Simulation summary

- Mg<sub>5</sub>Te<sub>4</sub>S [I-4m2, #119]: r2SCAN+rVV10 shear modulus μ 14 GPa, E-modulus 38 GPa